silicon substituted on the hafnium site at the 180° domain wall on (010) in ferroelectric Pca2_1 Hf₀.₅Zr₀.₅O₂, with the tetragonal pattern kept and the polar layers in register, cations ordered in planes that alternate along c, at -2% biaxial strain across the polar axis, charge 0, defect at (0, 0, 0) of the non-polar parent's cell, one defect per 53 Å² of wall by r²SCAN+rVV10 -> distance from Si to its nearest bonded neighbour at the lowest-energy domain-wall site 1.67 Å, Si Bader charge at the energetically favored wall site 3.30 e, shortest silicon bond in the energetically preferred domain 1.69 Å, Bader charge of Si in its preferred domain 3.29 e